## Rb3Sc3TeSe5 (space group Cm)
DFT (PBEsol) results
static permittivity: 15.6

## Ti3Au2Ga (space group P4/mmm, No. 123)
DFT (PBEsol) results
remark: doubtful
Drude plasma energy (along c): 3.054 eV

## TiTa4 (space group R-3m, No. 166), (0001) biaxial strain, ε = -3.6%
PET-OMAD-S (machine-learned potential) results
volume: 17.0 Å³ per atom

## Au2In2CuSb (space group R3m, No. 160)
HSE03 results
volume: 22.5 Å³ per atom